Relaxed structures from a DFT study of Sb substituting for Si at the coincidence interface of Si-terminated NiSi2(111) with O-terminated α-quartz SiO2(0001)

They can include metastable forms and reference structures, such as a clean host or a free molecule. Learned potentials proposed many of the starting structures, and made any amorphous part.

A periodic cell (Ni37O48SbSi93), relaxed in r2SCAN with the first 33 atoms held:
179
Lattice="9.52 3.2978 0 -7.616 6.5957 0 -0.1953 -0.3357 27.5296" pbc="T T T"
Si -4.753 6.442 22.61
Si -0.022 7.899 22.603
Si -1.244 3.285 22.786
Si 3.394 4.51 22.949
O 3.27 1.289 23.214
O 0.032 6.485 23.381
O -1.68 4.636 23.582
O -0.311 2.35 23.738
O 7.643 2.522 23.679
O -5.038 5.407 23.823
O 2.839 5.8 23.769
O 3.867 3.497 24.172
Si -0.934 5.776 24.534
Si 3.783 1.877 24.675
Si 0.15 2.378 25.323
Si 2.154 5.787 25.291
Si 0.15 8.963 25.319
Si -5.512 5.615 25.396
Si 5.957 5.669 25.535
Ni -1.815 7.686 25.906
Ni 2.075 1.288 26.141
Ni 4.016 4.518 26.146
Ni 0.282 4.607 26.116
Ni 2.062 7.893 26.2
Ni -1.741 1.216 26.251
Ni -3.65 4.499 26.314
Si 5.871 3.309 26.742
Si 0.188 0.184 26.756
Si 2.116 3.443 26.841
Si -1.652 3.479 26.819
Si -3.659 6.703 26.821
Si 3.953 6.721 26.774
Si 0.157 6.785 26.802
Si -1.542 8.134 0.723
Si 4.202 4.82 0.845
Si 0.428 4.887 0.849
Si -1.504 1.585 0.926
Si 2.303 1.593 0.858
Si 2.294 8.184 0.894
Si -3.366 4.905 0.963
Ni 6.112 3.731 1.639
Ni 4.22 7.039 1.633
Ni 0.403 0.492 1.699
Ni -1.464 3.781 1.72
Ni 2.311 3.777 1.729
Ni -3.412 7.096 1.709
Ni 0.377 7.088 1.677
Si 0.419 2.674 2.45
Si 4.212 2.675 2.433
Si -5.316 5.962 2.401
Si -1.499 5.991 2.434
Si 2.293 5.986 2.4
Si 6.128 5.952 2.397
Si 0.401 9.274 2.41
Si 0.4 0.483 4.005
Si -1.483 3.787 4.016
Si 2.318 3.772 4.017
Si 6.111 3.773 3.959
Si -3.401 7.074 3.998
Si 0.404 7.086 3.979
Si 4.212 7.064 3.96
Ni -5.308 5.952 4.741
Ni 2.307 5.99 4.745
Ni 6.116 5.976 4.735
Ni 0.395 9.284 4.748
Ni 0.413 2.677 4.791
Ni 4.227 2.671 4.774
Ni -1.491 5.986 4.771
Si 2.319 1.539 5.522
Si -1.521 1.592 5.53
Si -3.4 4.872 5.528
Si 0.43 4.895 5.54
Si 4.211 4.886 5.492
Si -1.488 8.174 5.549
Si 2.306 8.177 5.518
Si 4.225 2.622 7.095
Si 0.416 2.667 7.106
Si -1.448 5.999 7.103
Si 0.387 9.292 7.083
Si -5.3 5.848 7.165
Si 2.409 6.034 7.161
Si 6.031 6.032 7.152
Ni 4.217 4.776 7.747
Ni 2.317 1.521 7.801
Ni -1.519 1.595 7.814
Ni -3.303 4.925 7.804
Ni 0.453 4.888 7.828
Ni 2.23 8.214 7.786
Ni -1.476 8.171 7.877
Si 0.4 0.463 8.581
Si 2.332 3.742 8.553
Si -1.478 3.785 8.559
Si 6.108 3.783 8.592
Si -3.383 7.059 8.622
Si 0.441 7.089 8.651
Ni 4.214 7.086 8.849
Si -1.486 1.526 10.148
Si 2.364 1.558 10.141
Si 4.192 5.085 10.058
Si -3.534 4.788 10.2
Si 0.398 4.922 10.172
Si 2.521 8.136 10.195
Si -1.448 8.222 10.274
Ni 0.448 0.482 10.819
Ni -1.494 3.749 10.787
Ni 2.307 3.816 10.789
Ni 6.035 3.857 10.841
Ni -3.315 7.034 10.876
Ni 0.494 7.158 10.918
Ni 4.264 7.099 11.446
Si 4.165 2.619 11.562
Si 0.446 2.68 11.556
Si -1.394 5.974 11.64
Si -3.305 2.658 11.744
Si 8.004 2.8 11.718
Si 2.226 5.946 11.684
Sb -5.257 6.189 12.329
Ni 4.071 4.799 12.467
Si -1.333 3.027 13.097
Si 4.037 6.658 13.707
Si 8.059 4.024 13.792
Si 3.739 3.082 13.872
Si -0.951 5.231 13.862
O 2.841 7.479 14.498
O -0.188 0.065 14.588
O 2.264 3.013 14.588
O 0.533 5.079 14.566
O 4.653 2.005 14.696
O -1.822 6.169 14.844
O 5.273 6.571 14.79
O 6.813 4.231 14.86
Si 2.139 8.626 15.419
Si 1.329 3.994 15.489
Si -2.618 7.326 15.637
Si 6.053 5.435 15.665
O 0.77 8.051 16.05
O -3.949 6.61 16.178
O 0.272 3.049 16.289
O -2.371 2.996 16.483
O 2.296 4.811 16.505
O 4.961 4.672 16.575
O -6.398 5.782 16.606
O -1.722 7.859 16.868
Si -0.996 3.193 17.305
Si -4.993 6.141 17.304
Si -0.206 8.165 17.334
Si 3.604 4.633 17.455
O -0.881 4.674 17.931
O 7.459 3.028 18.025
O -4.486 4.817 18.102
O 3.521 3.198 18.178
O 2.413 0.767 18.33
O 0.261 7.042 18.392
O -0.998 2.095 18.48
O 3.661 5.845 18.505
Si -0.325 5.696 19.059
Si 2.996 2.021 19.156
Si 7.891 4.077 19.18
Si 4.293 7.162 19.193
O 3.083 8.001 19.83
O 0.901 5.051 19.901
O 1.748 2.562 20.019
O -1.602 6.085 19.955
O -0.464 0.173 20.092
O 4.255 1.543 20.05
O 6.597 4.428 20.101
O -4.168 3.411 20.325
Si 1.117 3.77 20.877
Si -2.464 7.076 20.881
Si 2.312 8.963 20.858
Si 5.881 5.429 21.165
O -0.365 3.477 21.442
O -3.472 6.083 21.685
O -6.117 6.467 21.742
O 1.292 8.022 21.684
O -1.421 7.951 21.773
O 4.618 4.756 21.929
O 2.132 4 22.1
O -2.604 2.562 22.318

A periodic cell (Ni37O48SbSi93), relaxed in r2SCAN with the first 33 atoms held:
179
Lattice="9.52 3.2978 0 -7.616 6.5957 0 -0.1953 -0.3357 27.5296" pbc="T T T"
Si -4.753 6.442 22.61
Si -0.022 7.899 22.603
Si -1.244 3.285 22.786
Si 3.394 4.51 22.949
O 3.27 1.289 23.214
O 0.032 6.485 23.381
O -1.68 4.636 23.582
O -0.311 2.35 23.738
O 7.643 2.522 23.679
O -5.038 5.407 23.823
O 2.839 5.8 23.769
O 3.867 3.497 24.172
Si -0.934 5.776 24.534
Si 3.783 1.877 24.675
Si 0.15 2.378 25.323
Si 2.154 5.787 25.291
Si 0.15 8.963 25.319
Si -5.512 5.615 25.396
Si 5.957 5.669 25.535
Ni -1.815 7.686 25.906
Ni 2.075 1.288 26.141
Ni 4.016 4.518 26.146
Ni 0.282 4.607 26.116
Ni 2.062 7.893 26.2
Ni -1.741 1.216 26.251
Ni -3.65 4.499 26.314
Si 5.871 3.309 26.742
Si 0.188 0.184 26.756
Si 2.116 3.443 26.841
Si -1.652 3.479 26.819
Si -3.659 6.703 26.821
Si 3.953 6.721 26.774
Si 0.157 6.785 26.802
Si -1.545 8.118 0.722
Si 4.198 4.802 0.842
Si 0.425 4.867 0.845
Si -1.511 1.561 0.923
Si 2.302 1.574 0.857
Si 2.292 8.162 0.894
Si -3.37 4.882 0.962
Ni 6.104 3.709 1.634
Ni 4.216 7.017 1.632
Ni 0.399 0.47 1.691
Ni -1.466 3.754 1.712
Ni 2.307 3.755 1.721
Ni -3.415 7.071 1.704
Ni 0.375 7.066 1.669
Si 4.204 2.65 2.425
Si 0.417 2.65 2.443
Si -5.319 5.939 2.394
Si 6.125 5.928 2.39
Si -1.501 5.964 2.422
Si 2.289 5.96 2.394
Si 0.395 9.25 2.397
Si 0.395 0.445 3.997
Si -1.489 3.745 4.005
Si 2.311 3.732 4.007
Si 6.098 3.735 3.95
Si -3.405 7.032 3.991
Si 0.401 7.046 3.97
Si 4.206 7.027 3.958
Ni -5.312 5.914 4.731
Ni 2.302 5.945 4.734
Ni 6.108 5.936 4.725
Ni 0.386 9.246 4.728
Ni 0.408 2.636 4.782
Ni 4.212 2.625 4.76
Ni -1.491 5.941 4.754
Si -1.53 1.549 5.513
Si 2.309 1.495 5.523
Si -3.405 4.83 5.514
Si 4.207 4.838 5.483
Si 0.428 4.85 5.534
Si -1.498 8.13 5.519
Si 2.298 8.134 5.496
Si 0.406 2.613 7.095
Si 4.204 2.564 7.075
Si -1.452 5.939 7.079
Si 2.407 5.972 7.144
Si 6.018 5.976 7.139
Si 0.373 9.241 7.057
Si -5.302 5.793 7.155
Ni 4.213 4.705 7.74
Ni -1.533 1.544 7.796
Ni 2.297 1.465 7.81
Ni 0.45 4.832 7.827
Ni -3.303 4.872 7.791
Ni -1.494 8.114 7.832
Ni 2.222 8.162 7.756
Si -1.483 3.725 8.54
Si 0.37 0.405 8.576
Si 2.326 3.687 8.553
Si 6.106 3.717 8.588
Si -3.396 7.005 8.6
Si 0.422 7.037 8.611
Ni 4.215 6.998 8.805
Si 4.181 4.991 10.046
Si -1.512 1.467 10.122
Si 2.353 1.499 10.147
Si 2.506 8.022 10.099
Si -3.523 4.689 10.153
Si 0.39 4.807 10.161
Si -1.525 8.11 10.191
Ni 0.463 0.402 10.832
Ni -1.508 3.659 10.783
Ni 2.309 3.736 10.798
Ni 6.007 3.757 10.847
Ni -3.382 6.931 10.87
Ni 0.469 7.005 10.866
Ni 4.258 7.047 11.414
Si 4.136 2.52 11.616
Si 0.443 2.601 11.563
Si -1.44 5.89 11.596
Si 2.239 5.866 11.65
Si -5.292 5.963 11.671
Si 6.198 5.876 11.757
Sb 7.989 2.654 12.045
Ni 4.085 4.788 12.482
Si -1.345 3.076 13.096
Si 4.047 6.721 13.661
Si -0.929 5.282 13.836
Si 3.732 3.087 13.893
Si -1.35 0.942 14.077
O 2.88 7.629 14.416
O 0.557 5.117 14.534
O 2.259 3.031 14.626
O -0.057 0.243 14.779
O 4.665 2.072 14.777
O -1.766 6.259 14.806
O 5.267 6.652 14.773
O 6.892 4.369 15.081
Si 1.316 4.031 15.491
Si 2.224 8.696 15.457
Si 6.027 5.592 15.747
Si -2.565 7.369 15.66
O 0.836 8.118 16.051
O -3.863 6.598 16.213
O 0.208 3.11 16.257
O 2.254 4.848 16.536
O -2.438 3.202 16.568
O 4.922 4.811 16.613
O -6.295 5.721 16.663
O -1.649 7.879 16.884
Si -1.013 3.291 17.327
Si -4.909 6.161 17.349
Si -0.139 8.215 17.343
Si 3.568 4.716 17.488
O 7.503 3.08 18.029
O -0.808 4.753 17.957
O 3.541 3.278 18.209
O -4.411 4.87 18.199
O 2.455 0.833 18.307
O 0.337 7.107 18.416
O -1.009 2.16 18.47
O 3.612 5.935 18.531
Si -0.283 5.78 19.09
Si 3.003 2.085 19.161
Si 7.89 4.144 19.184
Si 4.279 7.227 19.237
O 3.067 8.104 19.81
O -1.593 6.172 19.934
O 1.726 2.616 19.988
O 0.911 5.126 19.968
O -0.489 0.26 20.14
O 4.24 1.604 20.082
O 6.569 4.493 20.065
O -4.232 3.448 20.398
Si 1.109 3.802 20.889
Si -2.476 7.119 20.887
Si 2.289 9.023 20.869
Si 5.863 5.449 21.176
O -0.374 3.49 21.437
O -3.482 6.098 21.662
O 1.276 8.044 21.664
O -6.132 6.496 21.768
O -1.434 7.971 21.798
O 4.619 4.739 21.931
O 2.13 3.987 22.113
O -2.603 2.558 22.32

A periodic cell (Ni37O48SbSi93), relaxed in r2SCAN with the first 33 atoms held:
179
Lattice="9.52 3.2978 0 -7.616 6.5957 0 -0.1953 -0.3357 27.5296" pbc="T T T"
Si -4.753 6.442 22.61
Si -0.022 7.899 22.603
Si -1.244 3.285 22.786
Si 3.394 4.51 22.949
O 3.27 1.289 23.214
O 0.032 6.485 23.381
O -1.68 4.636 23.582
O -0.311 2.35 23.738
O 7.643 2.522 23.679
O -5.038 5.407 23.823
O 2.839 5.8 23.769
O 3.867 3.497 24.172
Si -0.934 5.776 24.534
Si 3.783 1.877 24.675
Si 0.15 2.378 25.323
Si 2.154 5.787 25.291
Si 0.15 8.963 25.319
Si -5.512 5.615 25.396
Si 5.957 5.669 25.535
Ni -1.815 7.686 25.906
Ni 2.075 1.288 26.141
Ni 4.016 4.518 26.146
Ni 0.282 4.607 26.116
Ni 2.062 7.893 26.2
Ni -1.741 1.216 26.251
Ni -3.65 4.499 26.314
Si 5.871 3.309 26.742
Si 0.188 0.184 26.756
Si 2.116 3.443 26.841
Si -1.652 3.479 26.819
Si -3.659 6.703 26.821
Si 3.953 6.721 26.774
Si 0.157 6.785 26.802
Si -1.558 8.138 0.72
Si 4.183 4.825 0.843
Si 0.409 4.892 0.844
Si -1.526 1.588 0.924
Si 2.286 1.597 0.857
Si 2.275 8.188 0.894
Si -3.387 4.909 0.962
Ni 6.088 3.736 1.634
Ni 4.199 7.044 1.632
Ni 0.381 0.496 1.693
Ni -1.484 3.784 1.714
Ni 2.288 3.783 1.717
Ni -3.433 7.101 1.708
Ni 0.353 7.094 1.669
Si 0.398 2.68 2.441
Si 4.185 2.682 2.425
Si -5.338 5.967 2.395
Si -1.522 5.994 2.427
Si 2.268 5.991 2.392
Si 6.107 5.958 2.392
Si 0.376 9.279 2.401
Si 0.366 0.491 4.001
Si -1.518 3.794 4.008
Si 2.28 3.783 4.002
Si 6.073 3.783 3.952
Si -3.436 7.086 3.996
Si 0.366 7.095 3.969
Si 4.177 7.074 3.957
Ni -5.342 5.964 4.736
Ni 2.266 5.999 4.728
Ni 6.08 5.986 4.728
Ni 0.356 9.293 4.734
Ni 0.379 2.684 4.779
Ni 4.182 2.687 4.76
Ni -1.528 5.993 4.763
Si -1.558 1.601 5.516
Si 2.281 1.55 5.524
Si -3.441 4.88 5.526
Si 0.392 4.902 5.522
Si 4.17 4.898 5.484
Si -1.535 8.187 5.526
Si 2.266 8.187 5.501
Si 0.367 2.682 7.094
Si 4.163 2.653 7.08
Si 7.944 2.711 7.066
Si -1.51 6.012 7.088
Si 2.35 6.049 7.132
Si 5.981 6.044 7.142
Si -5.349 5.87 7.163
Ni 4.157 4.806 7.737
Ni 2.264 1.546 7.807
Ni -1.571 1.61 7.798
Ni -3.364 4.936 7.807
Ni 0.4 4.904 7.807
Ni -1.548 8.193 7.841
Ni 2.181 8.233 7.761
Si -1.531 3.795 8.542
Si 0.338 0.475 8.569
Si 2.281 3.774 8.559
Si 6.039 3.806 8.577
Si -3.437 7.077 8.624
Si 0.373 7.107 8.583
Ni 4.142 7.092 8.881
Si -1.558 1.516 10.126
Si 2.288 1.571 10.146
Si 0.315 4.929 10.128
Si 4.097 5.085 10.07
Si -3.588 4.763 10.182
Si 2.405 8.096 10.157
Si -1.584 8.227 10.235
Ni 0.395 0.459 10.815
Ni -1.556 3.733 10.777
Ni 2.234 3.801 10.8
Ni 5.968 3.845 10.817
Ni 0.339 7.222 10.815
Ni -3.447 7.008 10.9
Si 0.389 2.653 11.543
Ni 4.202 7.106 11.486
Si 4.097 2.608 11.573
Si -1.478 5.966 11.636
Si 7.92 2.817 11.697
Si 6.169 5.938 11.741
Si -5.373 6.036 11.682
Sb 1.886 5.885 12.258
Ni 4.174 4.782 12.478
Si -1.37 3.016 13.078
Si 4.175 6.76 13.716
Si 8.074 4.019 13.777
Si 3.708 3.12 13.903
Si -1.027 5.191 13.905
O -0.132 0.103 14.542
O 2.208 3.084 14.578
O 3.036 7.606 14.576
O 4.579 2.015 14.723
O 0.34 5.038 14.826
O -1.996 6.14 14.78
O 5.397 6.582 14.791
O 6.856 4.2 14.885
Si 2.192 8.704 15.431
Si 1.292 3.964 15.595
Si -2.676 7.322 15.636
Si 6.112 5.417 15.681
O 0.806 8.083 15.991
O -4 6.655 16.246
O 0.349 2.943 16.44
O -2.309 2.959 16.512
O 2.304 4.805 16.544
O 4.976 4.689 16.565
O -6.461 5.895 16.694
O -1.688 7.824 16.802
Si -0.181 8.159 17.274
Si -0.966 3.149 17.386
Si -5.023 6.151 17.373
Si 3.631 4.602 17.46
O 7.445 3.014 17.993
O -0.856 4.643 17.978
O 3.558 3.135 18.124
O -4.529 4.771 18.077
O 0.294 7.029 18.323
O 2.437 0.719 18.468
O -1.041 2.078 18.576
O 3.686 5.772 18.555
Si -0.332 5.735 19.054
Si 2.994 2.047 19.184
Si 7.891 4.007 19.196
Si 4.333 7.101 19.207
O -1.642 6.185 19.877
O 3.152 7.909 19.921
O -0.42 0.074 20.021
O 1.725 2.663 19.959
O 0.867 5.147 19.972
O 4.227 1.636 20.142
O 6.622 4.304 20.171
O -4.06 3.347 20.269
Si 1.102 3.824 20.884
Si -2.481 7.116 20.884
Si 2.342 8.918 20.868
Si 5.913 5.376 21.17
O -0.373 3.489 21.44
O -3.475 6.089 21.671
O -6.12 6.475 21.745
O 1.298 8.012 21.698
O -1.419 7.953 21.783
O 4.612 4.766 21.925
O 2.129 3.997 22.105
O -2.593 2.535 22.331

A periodic cell (Ni37O48SbSi93), relaxed in r2SCAN with the first 33 atoms held:
179
Lattice="9.52 3.2978 0 -7.616 6.5957 0 -0.1953 -0.3357 27.5296" pbc="T T T"
Si -4.753 6.442 22.61
Si -0.022 7.899 22.603
Si -1.244 3.285 22.786
Si 3.394 4.51 22.949
O 3.27 1.289 23.214
O 0.032 6.485 23.381
O -1.68 4.636 23.582
O -0.311 2.35 23.738
O 7.643 2.522 23.679
O -5.038 5.407 23.823
O 2.839 5.8 23.769
O 3.867 3.497 24.172
Si -0.934 5.776 24.534
Si 3.783 1.877 24.675
Si 0.15 2.378 25.323
Si 2.154 5.787 25.291
Si 0.15 8.963 25.319
Si -5.512 5.615 25.396
Si 5.957 5.669 25.535
Ni -1.815 7.686 25.906
Ni 2.075 1.288 26.141
Ni 4.016 4.518 26.146
Ni 0.282 4.607 26.116
Ni 2.062 7.893 26.2
Ni -1.741 1.216 26.251
Ni -3.65 4.499 26.314
Si 5.871 3.309 26.742
Si 0.188 0.184 26.756
Si 2.116 3.443 26.841
Si -1.652 3.479 26.819
Si -3.659 6.703 26.821
Si 3.953 6.721 26.774
Si 0.157 6.785 26.802
Si -1.541 8.13 0.723
Si 4.204 4.812 0.843
Si 0.431 4.882 0.846
Si -1.5 1.578 0.925
Si 2.306 1.587 0.859
Si 2.297 8.177 0.896
Si -3.364 4.897 0.962
Ni 6.114 3.726 1.634
Ni 4.223 7.029 1.633
Ni 0.406 0.483 1.7
Ni -1.459 3.774 1.715
Ni 2.313 3.77 1.726
Ni -3.411 7.087 1.708
Ni 0.378 7.083 1.674
Si 0.422 2.668 2.448
Si 4.215 2.667 2.428
Si 6.134 5.945 2.394
Si -5.312 5.951 2.401
Si -1.496 5.982 2.43
Si 2.293 5.979 2.396
Si 0.401 9.267 2.411
Si 0.407 0.467 4.008
Si -1.477 3.777 4.01
Si 2.323 3.76 4.011
Si 6.116 3.763 3.953
Si 4.218 7.048 3.961
Si -3.397 7.058 3.997
Si 0.408 7.076 3.976
Ni -5.3 5.93 4.744
Ni 2.308 5.977 4.736
Ni 6.126 5.965 4.733
Ni 0.396 9.275 4.75
Ni 0.417 2.664 4.786
Ni 4.232 2.656 4.763
Ni -1.486 5.976 4.767
Si 2.325 1.522 5.509
Si -1.516 1.581 5.535
Si -3.388 4.856 5.535
Si 0.435 4.882 5.532
Si 4.217 4.872 5.478
Si -1.485 8.161 5.547
Si 2.308 8.163 5.519
Si 4.233 2.604 7.078
Si 0.417 2.651 7.097
Si -1.434 5.98 7.097
Si 2.413 6.018 7.146
Si 0.387 9.278 7.084
Si -5.282 5.809 7.171
Si 6.045 6.015 7.151
Ni 4.223 4.758 7.727
Ni 2.323 1.491 7.776
Ni -1.516 1.582 7.828
Ni -3.27 4.902 7.82
Ni 0.461 4.873 7.82
Ni 2.228 8.201 7.788
Ni -1.475 8.155 7.881
Si 2.336 3.719 8.519
Si 0.396 0.454 8.578
Si -1.445 3.758 8.597
Si 6.11 3.767 8.592
Si -3.371 7.041 8.612
Si 0.435 7.067 8.647
Ni 4.228 7.062 8.815
Si 4.217 5.062 10.027
Si 2.396 1.521 10.082
Si -1.494 1.483 10.167
Si -3.471 4.723 10.177
Si 0.416 4.898 10.165
Si 2.492 8.075 10.152
Si -1.464 8.182 10.281
Ni 2.382 3.828 10.736
Ni 0.469 0.393 10.831
Ni -1.441 3.688 10.849
Ni 6.025 3.807 10.844
Ni -3.345 6.968 10.887
Ni 0.479 7.13 10.921
Ni 4.267 7.08 11.417
Si 4.154 2.562 11.605
Si -1.394 5.934 11.647
Si 7.992 2.768 11.734
Si 2.234 5.937 11.675
Si 6.171 5.913 11.715
Si -5.259 5.987 11.663
Sb 0.645 2.567 12.056
Ni 4.069 4.793 12.46
Si -1.611 3.077 13.198
Si 4.037 6.689 13.672
Si 7.987 4.031 13.822
Si 3.765 3.092 13.9
Si -0.974 5.257 13.88
O 2.861 7.565 14.432
O 0.521 5.034 14.539
O -0.229 0.112 14.602
O 4.691 2.033 14.73
O 2.32 3.04 14.689
O 5.241 6.573 14.797
O 6.747 4.2 14.907
O -1.778 6.217 14.887
Si 2.142 8.665 15.396
Si 1.314 4.004 15.527
Si 6.001 5.433 15.688
Si -2.595 7.359 15.675
O 0.794 8.055 16.05
O -3.924 6.627 16.198
O 0.242 3.049 16.292
O -2.408 2.981 16.504
O 4.892 4.693 16.59
O 2.223 4.858 16.566
O -6.383 5.815 16.574
O -1.702 7.887 16.908
Si -1.024 3.201 17.311
Si -4.987 6.146 17.302
Si -0.173 8.175 17.343
Si 3.549 4.652 17.489
O -0.904 4.692 17.917
O 7.502 3.038 18.032
O -4.503 4.806 18.088
O 3.478 3.203 18.184
O 2.411 0.757 18.343
O 0.285 7.04 18.393
O -1.004 2.12 18.5
O 3.636 5.848 18.553
Si -0.324 5.698 19.05
Si 2.985 2.016 19.166
Si 7.891 4.096 19.194
Si 4.28 7.177 19.205
O 3.077 8.038 19.822
O 0.898 5.03 19.88
O 4.259 1.552 20.047
O 1.739 2.54 20.04
O -1.594 6.096 19.953
O -0.478 0.204 20.13
O 6.578 4.444 20.088
O -4.18 3.433 20.338
Si 1.113 3.765 20.878
Si -2.463 7.082 20.879
Si 2.305 8.98 20.868
Si 5.874 5.441 21.164
O -0.369 3.483 21.442
O -3.475 6.088 21.677
O 1.291 8.021 21.682
O -6.121 6.474 21.753
O -1.422 7.955 21.775
O 4.616 4.761 21.929
O 2.131 4.007 22.096
O -2.603 2.562 22.314

A periodic cell (Ni37O48SbSi93), relaxed in r2SCAN with the first 33 atoms held:
179
Lattice="9.52 3.2978 0 -7.616 6.5957 0 -0.1953 -0.3357 27.5296" pbc="T T T"
Si -4.753 6.442 22.61
Si -0.022 7.899 22.603
Si -1.244 3.285 22.786
Si 3.394 4.51 22.949
O 3.27 1.289 23.214
O 0.032 6.485 23.381
O -1.68 4.636 23.582
O -0.311 2.35 23.738
O 7.643 2.522 23.679
O -5.038 5.407 23.823
O 2.839 5.8 23.769
O 3.867 3.497 24.172
Si -0.934 5.776 24.534
Si 3.783 1.877 24.675
Si 0.15 2.378 25.323
Si 2.154 5.787 25.291
Si 0.15 8.963 25.319
Si -5.512 5.615 25.396
Si 5.957 5.669 25.535
Ni -1.815 7.686 25.906
Ni 2.075 1.288 26.141
Ni 4.016 4.518 26.146
Ni 0.282 4.607 26.116
Ni 2.062 7.893 26.2
Ni -1.741 1.216 26.251
Ni -3.65 4.499 26.314
Si 5.871 3.309 26.742
Si 0.188 0.184 26.756
Si 2.116 3.443 26.841
Si -1.652 3.479 26.819
Si -3.659 6.703 26.821
Si 3.953 6.721 26.774
Si 0.157 6.785 26.802
Si -1.547 8.128 0.72
Si 4.197 4.813 0.843
Si 0.425 4.881 0.845
Si -1.511 1.577 0.924
Si 2.299 1.587 0.858
Si 2.29 8.177 0.894
Si -3.371 4.897 0.962
Ni 6.105 3.722 1.631
Ni 4.215 7.031 1.63
Ni 0.396 0.485 1.694
Ni -1.466 3.773 1.713
Ni 2.306 3.77 1.724
Ni -3.418 7.087 1.705
Ni 0.371 7.082 1.669
Si 0.414 2.667 2.445
Si 4.205 2.666 2.426
Si 6.125 5.944 2.386
Si -5.322 5.954 2.393
Si -1.504 5.983 2.425
Si 2.285 5.978 2.392
Si 0.393 9.266 2.403
Si 6.099 3.759 3.948
Si 0.39 0.47 4
Si -1.49 3.774 4.006
Si 2.31 3.758 4.008
Si -3.41 7.058 3.991
Si 0.395 7.075 3.969
Si 4.203 7.051 3.954
Ni -5.319 5.937 4.73
Ni 2.295 5.976 4.73
Ni 6.109 5.962 4.717
Ni 0.383 9.272 4.738
Ni 0.405 2.663 4.785
Ni 4.216 2.653 4.763
Ni -1.497 5.973 4.76
Si 2.31 1.521 5.516
Si -1.533 1.579 5.52
Si -3.41 4.856 5.51
Si 0.423 4.881 5.53
Si 4.202 4.871 5.469
Si -1.499 8.16 5.536
Si 2.294 8.162 5.506
Si 0.403 2.649 7.097
Si 4.21 2.602 7.078
Si -1.459 5.982 7.085
Si 2.393 6.016 7.138
Si 6.018 6.012 7.129
Si 0.366 9.278 7.07
Si -5.312 5.827 7.153
Ni 4.202 4.756 7.718
Ni 2.304 1.499 7.797
Ni -1.538 1.583 7.808
Ni -3.314 4.905 7.783
Ni 0.441 4.871 7.821
Ni 2.212 8.2 7.773
Ni -1.494 8.153 7.866
Si 2.323 3.724 8.529
Si -1.49 3.77 8.534
Si 0.374 0.45 8.565
Si 6.087 3.765 8.578
Si -3.393 7.04 8.603
Si 0.419 7.072 8.628
Ni 4.201 7.049 8.817
Si 4.173 5.044 10.018
Si -1.512 1.495 10.136
Si 2.364 1.533 10.13
Si -3.549 4.743 10.142
Si 2.477 8.092 10.143
Si 0.399 4.894 10.154
Si -1.493 8.188 10.257
Ni 0.444 0.442 10.82
Ni -1.505 3.728 10.772
Ni 2.31 3.79 10.77
Ni 6.014 3.807 10.835
Ni -3.378 6.973 10.873
Ni 0.466 7.129 10.903
Ni 4.236 7.105 11.434
Si 0.471 2.634 11.471
Si 4.133 2.55 11.623
Si 6.146 5.927 11.649
Si -1.434 5.955 11.575
Si 7.987 2.756 11.7
Si 2.22 5.934 11.656
Si -5.315 6.023 11.693
Ni 4.062 4.801 12.421
Sb -1.324 3.077 13.281
Si 4.066 6.613 13.687
Si 3.663 3.135 13.847
Si 8.005 3.835 13.838
Si -0.813 5.596 13.825
O 2.154 3.115 14.506
O 2.891 7.45 14.486
O -0.192 -0.016 14.606
O 0.566 5.265 14.64
O -1.682 6.574 14.737
O 5.287 6.494 14.794
O 4.523 2.211 14.89
O 6.792 4.131 14.922
Si 2.216 8.577 15.438
Si 1.333 4.095 15.495
Si 6.061 5.382 15.701
Si -2.576 7.515 15.697
O -3.772 6.575 16.218
O 0.884 8.009 16.155
O 0.274 3.147 16.285
O -2.341 2.965 16.47
O 2.348 4.841 16.508
O -6.259 5.787 16.54
O 5.003 4.681 16.68
O -1.656 8.001 16.923
Si -0.991 3.252 17.308
Si -4.891 6.158 17.297
Si -0.128 8.216 17.4
Si 3.618 4.675 17.509
O -0.917 4.753 17.894
O 7.588 3.096 18.042
O -4.433 4.855 18.153
O 2.454 0.821 18.262
O 3.513 3.265 18.266
O -0.952 2.185 18.512
O 3.64 5.921 18.517
O 0.252 7.087 18.485
Si -0.328 5.703 19.074
Si 3.009 2.028 19.172
Si 7.918 4.168 19.207
Si 4.273 7.23 19.219
O 3.048 8.107 19.777
O 0.906 4.993 19.85
O 4.275 1.516 20.034
O 6.572 4.524 20.048
O -1.586 6.043 20.008
O 1.753 2.506 20.059
O -0.495 0.273 20.192
O -4.245 3.468 20.396
Si 1.118 3.745 20.874
Si -2.457 7.063 20.895
Si 2.289 9.011 20.871
Si 5.858 5.466 21.17
O -0.365 3.476 21.441
O -3.476 6.077 21.688
O 1.285 8.028 21.669
O -6.12 6.475 21.756
O -1.423 7.956 21.776
O 4.622 4.744 21.93
O 2.133 4.014 22.088
O -2.607 2.569 22.313
